PBEsol predicts that IrFe5 in Amm2, orthorhombic (remark: doubtful) has a longest distance from Fe to its first shell of neighbours of 2.618 Å.
HSE06+D3 gives C8H18N2Se4 in C2/m, monoclinic (using the C8H18N2S4 cell parameters) a calculated smallest direct gap of 2.509 eV.